Computed values

compound; symmetry; case; functional; volume [Å³/atom]
ordered Sr2Cd0.5Hg0.5As2; Cm, #8; -0.5% (001) biaxial strain; PET-OMat-S (machine-learned potential); 29.4